DFT results

tetragonal BaTiO3 (space group P4mm), -0.8% uniaxial strain along [001] / GGA-PBE / mean transverse strain ε_trans 0.170 %
InGaZnO4 (space group R3m), -1.5% uniaxial strain along [0001] / LDA / mean transverse strain ε_trans 0.501 %
Mg2Zn3S4Se (space group R3m), +3% uniaxial strain along [11-20] / GGA-PBE / mean transverse strain ε_trans -0.914 %
In3GaAl2N6 (space group P3m1), +0.8% uniaxial strain along [11-20] / GGA-PBE / mean transverse strain ε_trans -0.214 %
Al2NP (space group R3m), -3% uniaxial strain along [1-100] / GGA-PBEsol / mean transverse strain ε_trans 0.792 %
Au3InSb (space group P2/m), +3% uniaxial strain along [001] / GGA-PBEsol / mean transverse strain ε_trans -1.334 %
In2AsP (space group P-4m2), -1% uniaxial strain along [001] / GGA-PBE / mean transverse strain ε_trans 0.362 %
InGaAlSb3 (space group P3m1), +2.4% uniaxial strain along [11-20] / GGA-PBEsol / mean transverse strain ε_trans -0.683 %
Na2MgSn (space group P6_3/mmc), -1% uniaxial strain along [0001] / GGA-PBEsol / mean transverse strain ε_trans 0.078 %
HfNbSi2C4 (space group P3m1), -1.5% uniaxial strain along [0001] / GGA-PBEsol / mean transverse strain ε_trans 0.470 %
AuCuSn2 (space group P-31m), +1.2% uniaxial strain along [1-100] / GGA-PBEsol / mean transverse strain ε_trans -0.466 %
PtSi5C5Sn (space group P3m1), +0.8% uniaxial strain along [1-100] / GGA-PBEsol / mean transverse strain ε_trans -0.163 %
Ge3Si (space group P-6m2), +1% uniaxial strain along [0001] / r²SCAN / mean transverse strain ε_trans -0.107 %
Sr2MgGe2O7 melilite, -0.5% uniaxial strain along [001] / r²SCAN / mean transverse strain ε_trans 0.117 %
B4 ZnO, +0.75% uniaxial strain along [11-20] / GGA-PBEsol / mean transverse strain ε_trans -0.279 %
Sc2InN3 (space group P4/mmm), +1.5% uniaxial strain along [001] / GGA-PBEsol / mean transverse strain ε_trans -0.358 %